First-principles data

compound	system	theory	remark	initial-state O 1s binding energy relative to the average for oxygen in the defect-free film [eV]	change in the atom's initial-state O 1s binding energy on introducing the defect [eV]
Ga-Zn-O in the amorphous phase (Ga:Zn at. ratio 1:1)	O atom (bonded to 3 Ga and 1 Zn; to 3 Ga without the defect; 2.82 Å from the defect) at interstitial H (charge -1; as H on metal; nearest metals Zn at 1.6 Å, Zn at 2.2 Å, Zn at 2.4 Å, Zn at 2.8 Å and Ga at 2.8 Å)	r2SCAN	not checked against measurements; a learned potential made the glass; usually not the lowest form at this charge; includes a lasting rearrangement of the glass; without the cell's charged background, about 0.2 eV higher per unit of positive charge; with the core hole its sign may differ	0.47	0.37